When In4P6S18 (space group P2_1/c, monoclinic) is calculated with r²SCAN+rVV10, the bulk modulus K is 28 GPa.
We ran DFT (r2SCAN) on Hf4C3N (space group R-3m, rhombohedral) and found that its bulk modulus K is 252 GPa.
When Hg3SeS2 (space group Cc) is calculated with r²SCAN+rVV10, the bulk modulus K is 59 GPa.
When BaTa2O6 (barium metatantalate) (space group P-31m, trigonal) is calculated with DFT (r2SCAN), the bulk modulus K is 97 GPa.
We ran DFT (r2SCAN) on LiTaN2 (space group R-3m) and found that its bulk modulus K is 151 GPa.
When beta-barium hexafluorozirconate is calculated with DFT (r2SCAN), the bulk modulus K is 64 GPa.
When FeAl3Si2 (space group Pbcn) is calculated with DFT (r2SCAN), the bulk modulus K is 126 GPa.
We ran r²SCAN+rVV10 on ordered Mg0.25Hg0.25Cd0.5Te (space group I-42m, tetragonal) and found that its bulk modulus K is 42 GPa.
When AlFe47Ge16 (space group I4/mmm, tetragonal) is calculated with DFT (r2SCAN), the bulk modulus K is 159 GPa.
When ScGe (scandium monogermanide) (space group Cmcm, orthorhombic) is calculated with DFT-PBEsol, the bulk modulus K is 99 GPa.
We ran r²SCAN+U on FeCu7Lu24O48 (space group P-1, triclinic) and found that its bulk modulus K is 167 GPa.
When CoZrP (space group Pnma, orthorhombic) is calculated with DFT-PBEsol, the bulk modulus K is 214 GPa.